CaRh4As2 (P42/mnm) was studied in r2SCAN, where its interband imaginary permittivity ε″ at 3 eV equals 9.7 and its interband imaginary permittivity ε″ at 5 eV equals 6.3.
Within HSE06, triclinic C11H18Cl3N2NbO2 (P-1) is found to have a calculated lowest direct bandgap of 2.29 eV and a calculated band gap in the presence of spin-orbit coupling of 2.27 eV.
triclinic C22H28Br2N4O2PdS2 (P-1) was studied in r2SCAN+rVV10, where its C 2p orbital occupancy per atom equals 2.8, its normalized first moment of the occupied C 2p projected density of states about the VBM equals -4.91 eV, its O 2p orbital occupancy per atom equals 4.6, its normalized first moment of the occupied O 2p projected density of states about the VBM equals -3.66 eV, its S 3p orbital occupancy per atom equals 4.2 and its normalized first moment of the occupied S 3p projected density of states about the VBM equals -2.26 eV.
tetragonal Sc5FeCu4 (P4/mmm) was studied in r2SCAN, where its partial DOS of Sc 3d states at EF per eV and Sc atom equals 0.79, its partial DOS of Fe 3d states at EF per eV and Fe atom equals 1.57 and its partial DOS of Cu 3d states at EF per eV and Cu atom equals 0.11.
orthorhombic Y3Pd3In2Sn (Amm2) was studied in r2SCAN, where its Fermi-level density of states g(EF) in the presence of SOC equals 0.51 per eV per atom.
La4Ag2InAl (R-3m) was studied in r2SCAN, where its ΔEf equals -0.4 eV per atom.
monoclinic CsSr(N3)3 (C2/c) was studied in HSE06, where its calculated VBM–CBM gap equals 5.1 eV.
Within r2SCAN, tetragonal FeCo4Ir (P4/mmm) is found to have a resistivity × MFP, worst axis of 12.6 ×10⁻¹⁶ Ω m² and a spin polarization of the current of 46 %.
cubic HfNiRhZn (F-43m) was studied in r2SCAN, where its interband imaginary permittivity ε″ at 0.5 eV equals 41, its interband imaginary permittivity ε″ at 0.75 eV equals 21, its interband imaginary permittivity ε″ at 1 eV equals 33, its interband imaginary permittivity ε″ at 1.25 eV equals 20, its interband imaginary permittivity ε″ at 1.5 eV equals 15 and its interband imaginary permittivity ε″ at 2 eV equals 8.8.
tetragonal KCa2Ta3O10 (P4/mmm) was studied in r2SCAN, where its in-plane (ab) electron effective mass equals 0.30 m0.
Within r2SCAN, Sr4Ce3NpN8 (R-3m) is found to have a Np 5f orbital occupancy per atom of 3.8, a normalized first moment of the occupied Np 5f projected density of states about the VBM of -0.82 eV, a N 2p orbital occupancy per atom of 4.2 and a normalized first moment of the occupied N 2p projected density of states about the VBM of -2.18 eV.
monoclinic KV5Se8 (Cm) was studied in r2SCAN, where its Bader volume averaged over K sites equals 21.4 Å^3, its Bader volume averaged over V sites equals 10.6 Å^3 and its Bader volume averaged over Se sites equals 28.1 Å^3.
Within r2SCAN, tetragonal BeAl2SiN4 (I-42m) is found to have an electron density-of-states effective mass of 0.39 m0, an effective DOS Nc (T = 300 K) of 6e+18 per cm³, an energy of the next conduction band above the lowest one of 1.66 eV, an effective mass of holes of 1.3 m0, a mdh* of 7.3 m0 and an effective density of states in the valence band at room temperature of 4.9e+20 per cm³.
hexagonal Zr3Ni2IrZn3 (P-62m) was studied in r2SCAN, where its reflectance trough wavelength equals 720 nm and its reflectance at the local minimum of the reflection spectrum equals 39 %.
Within r2SCAN, hexagonal La2Au3Ga6 (P-62m) is found to have a reflectivity for light of wavelength 450 nm of 54 %, a reflectivity for light of wavelength 550 nm of 53 %, a reflectivity for light of wavelength 633 nm of 55 % and a reflectivity for light of wavelength 650 nm of 54 %.
Within r2SCAN, orthorhombic KPdRhF6 (Imma) is found to have a Bader volume averaged over K sites of 24.5 Å^3, a Bader volume averaged over Pd sites of 15.1 Å^3, a Bader volume averaged over Rh sites of 12.2 Å^3 and a Bader volume averaged over F sites of 15.0 Å^3.
Within r2SCAN, orthorhombic LaAgIn (Imm2) is found to have a shear modulus of 26.7 GPa, an elastic modulus of 69.7 GPa, a Poisson ratio (ν) of 0.31, a density of 7.57 g/cm^3, a bulk modulus under hydrostatic loading of 59.0 GPa and a universal anisotropy factor AU of 0.47.
tetragonal Y2CoPd (P4/mmm) was studied in r2SCAN, where its interband imaginary permittivity ε″ at 0.5 eV equals 18, its interband imaginary permittivity ε″ at 0.75 eV equals 9.4, its interband imaginary permittivity ε″ at 1 eV equals 14, its interband imaginary permittivity ε″ at 1.25 eV equals 16, its interband imaginary permittivity ε″ at 1.5 eV equals 16 and its interband imaginary permittivity ε″ at 2 eV equals 16.
orthorhombic BaPd2In (Pmmn) was studied in r2SCAN, where its interband imaginary permittivity ε″ at 0.5 eV equals 51, its interband imaginary permittivity ε″ at 0.75 eV equals 40, its interband imaginary permittivity ε″ at 1 eV equals 18, its interband imaginary permittivity ε″ at 1.25 eV equals 14, its interband imaginary permittivity ε″ at 1.5 eV equals 18 and its interband imaginary permittivity ε″ at 2 eV equals 9.5.
monoclinic Ni4GeB (C2/c) was studied in r2SCAN (remark: elastically unstable), where its density equals 8.57 g/cm^3.
CaCu3Al2 (Cmcm) was studied in r2SCAN, where its partial DOS of Ca 3d states at EF per eV and Ca atom equals 0.43, its partial DOS of Cu 3d states at EF per eV and Cu atom equals 0.084 and its partial DOS of Al 3p states at EF per eV and Al atom equals 0.40.
Within r2SCAN, tetragonal CaPd8Zn4 (I4/mmm) is found to have a ΔEf of -0.5 eV per atom.
Within r2SCAN+rVV10 shifted to the HSE06 gap, AuAlTe2 (I-42m) is found to have a long-wavelength index of refraction of 2.87, an optical dielectric constant of 8.22, a n(589 nm) of 3.25, a double refraction at long wavelengths of 0.153, a Δn at 589 nm of 0.156 and an energy at which direct absorption first reaches 1 per micrometre of 2.49 eV.
orthorhombic CuAuGa2 (Imm2) was studied in r2SCAN, where its Ga 4p orbital occupancy per atom equals 2.3 and its DOS-weighted average of E − EF over occupied Ga 4p states equals -4.12 eV.
Within r2SCAN+rVV10, monoclinic Ba7SrAu3 (Cm) is found to have a plasma frequency of 1.92 eV, an RMS Fermi velocity of 3.24 ×10⁵ m/s, a figure of merit ρ0λ of 45.7 ×10⁻¹⁶ Ω m², a minimum plasma energy ħω_p of 1.82 eV, a maximum plasma energy ħω_p of 2.08 eV and a resistivity–mean free path product along the best axis of 39.8 ×10⁻¹⁶ Ω m².
tetragonal TaMnNi2 (P4/mmm) was studied in r2SCAN, where its shortest Ni–Ni bond length equals 2.58 angstrom and its closest Ta–Mn contact distance equals 2.58 angstrom.
Within r2SCAN, BaSi(PO4)2 (C2/m) is found to have a conduction-band effective mass 39° off the bc-plane normal of 0.52 m0, a b-axis electron effective mass of 0.52 m0 and an electron effective mass along a direction 39° from [001] of 0.60 m0.
Within r2SCAN, tetragonal PdZnIn (I4/mmm) is found to have a Pd-site Vzz of 0.53 ×10²¹ V/m², an asymmetry parameter of the electric field gradient at Pd of 0.00, a magnitude of e²qQ/h at the Pd site of 8.42 MHz, a highest zero-field quadrupole resonance frequency of the Pd nuclei of 2.52 MHz, a Zn-site Vzz of -0.77 ×10²¹ V/m² and an asymmetry parameter of the electric field gradient at Zn of 0.00.
Within r2SCAN+U, Na3Ni2ScO6 (C2/m) is found to have a hole effective mass at 7° from the a axis of 3.8 m0, an effective mass of holes in the b direction of 9.7 m0 and a hole effective mass mh* at 7° from the (001) normal of 18 m0.
hexagonal Y5Sn3P (P63/mcm) was studied in r2SCAN, where its reflectivity for light of wavelength 450 nm equals 45 %, its reflectivity for light of wavelength 550 nm equals 47 %, its reflectivity for light of wavelength 633 nm equals 49 % and its reflectivity for light of wavelength 650 nm equals 48 %.
monoclinic MnWMoO6 (Pc) was studied in r2SCAN+U, where its average QTAIM charge of Mn equals 1.62 e, its average QTAIM charge of W equals 3.20 e, its average QTAIM charge of Mo equals 2.42 e and its average QTAIM charge of O equals -1.21 e.
Within r2SCAN, rhombohedral Sr2Rh3Sn (R-3m) is found to have an interband imaginary permittivity ε″ at 0.5 eV of 52, an interband imaginary permittivity ε″ at 0.75 eV of 43, an interband imaginary permittivity ε″ at 1 eV of 28, an interband imaginary permittivity ε″ at 1.25 eV of 29, an interband imaginary permittivity ε″ at 1.5 eV of 28 and an interband imaginary permittivity ε″ at 2 eV of 19.